Calculated properties

a single Ir adatom on Cu(100) under 1.5% of biaxial tension
functional: transition-state theory on r²SCAN+rVV10
remark: not checked against measurements; the prefactor is assumed, and may be tenfold off
site-exchange rate per path with a top-layer atom, 25 °C: 4100 s⁻¹
site-exchange rate per path with a top-layer atom, 100 °C: 250000 s⁻¹
site-exchange rate per path with a top-layer atom, 250 °C: 2.7e+07 s⁻¹
site-exchange rate per path with a top-layer atom, 400 °C: 3.6e+08 s⁻¹